ωB97X-D3(BJ) gives the gas-phase ligand exchange RuHCl(CO)3 + AlH3 → RuH2(CO)3 + AlH2Cl an interatomic distance R(Ru-H) of the newly created bond in the first product of 1.54 Å, a Mayer bond order between the newly bonded Ru and H atoms in the first product of 0.90, a Ru Hirshfeld charge (first product) of 0.21 e, a new Al–Cl bond length in the second product of 2.10 Å, a Mayer's bond order for the new aluminum-chlorine bond in the second-listed product of 1.18 and a Hirshfeld partial charge q(Al) in the second product of 0.52 e.